* Cs$_2$KNiF$_6$ (space group Fm-3m): PET-OMat-S (machine-learned potential) longitudinal wave speed c$_L$ in a polycrystal 3.483 km s⁻¹, aggregate shear-wave velocity V$_S$ 1.822 km s⁻¹, θ$_D$^el 227.5 K
* SnTe2 (space group Pa-3): PET-OMat-S (machine-learned potential) longitudinal wave speed c$_L$ in a polycrystal 2.596 km s⁻¹, aggregate shear-wave velocity V$_S$ 0.997 km s⁻¹, θ$_D$^el 100.9 K
* Sc$_2$PdAg (space group Fm-3m): PET-OMat-S (machine-learned potential) longitudinal wave speed c$_L$ in a polycrystal 4.402 km s⁻¹, aggregate shear-wave velocity V$_S$ 1.980 km s⁻¹, θ$_D$^el 248.3 K
* CuSnSb (space group F-43m): DFT (r2SCAN) longitudinal wave speed c$_L$ in a polycrystal 3.508 km s⁻¹, aggregate shear-wave velocity V$_S$ 1.409 km s⁻¹, θ$_D$^el 166.9 K
* Ba$_4$Al$_6$O$_{12}$S (space group I-43m): MACE-MPA-0 (machine-learned potential) longitudinal wave speed c$_L$ in a polycrystal 5.725 km s⁻¹, aggregate shear-wave velocity V$_S$ 3.125 km s⁻¹, θ$_D$^el 386.6 K
* ScGaBr$_6$ (space group Fm-3m): SevenNet-l3i5 (machine-learned potential) longitudinal wave speed c$_L$ in a polycrystal 3.680 km s⁻¹, aggregate shear-wave velocity V$_S$ 1.913 km s⁻¹, θ$_D$^el 190.7 K
* LuCuO$_3$ (space group Pm-3m): SevenNet-0 (machine-learned potential) longitudinal wave speed c$_L$ in a polycrystal 5.783 km s⁻¹, aggregate shear-wave velocity V$_S$ 3.048 km s⁻¹, θ$_D$^el 463.4 K
* TiPtPb (space group F-43m): PET-OMAD-S (machine-learned potential) longitudinal wave speed c$_L$ in a polycrystal 3.982 km s⁻¹, aggregate shear-wave velocity V$_S$ 1.907 km s⁻¹, θ$_D$^el 233.5 K
* MnRuZn4 (space group Immm): DFT (PBEsol) (remark: not the ground state) longitudinal wave speed c$_L$ in a polycrystal 5.349 km s⁻¹, aggregate shear-wave velocity V$_S$ 2.978 km s⁻¹, θ$_D$^el 416.5 K
* ordered Zn$_{0.25}$Hg$_{0.75}$Te (space group P-43m): MACE-MPA-0 (machine-learned potential) longitudinal wave speed c$_L$ in a polycrystal 2.845 km s⁻¹, aggregate shear-wave velocity V$_S$ 1.464 km s⁻¹, θ$_D$^el 149.0 K
* Sr$_6$N$_2$BiP (space group Fm-3m): PET-OMAD-S+D3(BJ) (machine-learned potential) longitudinal wave speed c$_L$ in a polycrystal 4.687 km s⁻¹, aggregate shear-wave velocity V$_S$ 3.026 km s⁻¹, θ$_D$^el 337.1 K
* SnSTe (space group F-43m), using the ReSTe cell parameters: PET-OMAD-S (machine-learned potential) longitudinal wave speed c$_L$ in a polycrystal 4.566 km s⁻¹, aggregate shear-wave velocity V$_S$ 1.808 km s⁻¹, θ$_D$^el 220.8 K
* Ta$_2$Mn$_2$Cr$_3$Ru (space group Pmmm): DFT (PBEsol) (remark: doubtful) longitudinal wave speed c$_L$ in a polycrystal 5.518 km s⁻¹, aggregate shear-wave velocity V$_S$ 3.093 km s⁻¹, θ$_D$^el 432.6 K
* Y$_3$FeSn (space group Pm-3m): PET-OMat-S (machine-learned potential) longitudinal wave speed c$_L$ in a polycrystal 3.897 km s⁻¹, aggregate shear-wave velocity V$_S$ 2.006 km s⁻¹, θ$_D$^el 223.9 K
* MoCr$_4$Al (space group F-43m): PET-OMat-S (machine-learned potential) longitudinal wave speed c$_L$ in a polycrystal 6.980 km s⁻¹, aggregate shear-wave velocity V$_S$ 3.590 km s⁻¹, θ$_D$^el 510.3 K
* HfFeIr2 (space group P4/mmm): DFT (r2SCAN) (remark: doubtful: it relaxed to a cell whose proportions differ from the given one's by over 8%) longitudinal wave speed c$_L$ in a polycrystal 4.615 km s⁻¹, aggregate shear-wave velocity V$_S$ 2.318 km s⁻¹, θ$_D$^el 312.0 K